## tetragonal Ir4Zn5 (space group I4/mmm, tetragonal), (110) face, slab thickness = 11.2 Å
PBEsol results
vacuum work function: 5.19 eV

## orthorhombic Ca6Pt5Ag (space group Cmmm, orthorhombic), (010) face, slab thickness = 22.0 Å
HSE06 results
vacuum work function: 2.85 eV

## tetragonal CaCu4Zn2 (space group I4/mmm, tetragonal), (101) face, slab thickness = 7.8 Å
WC results
vacuum work function: 4.09 eV

## hexagonal triiron silicide (space group P63/mmc, hexagonal), (0001) face, slab thickness = 4.1 Å
vdW-DF-C09 results
vacuum work function: 4.97 eV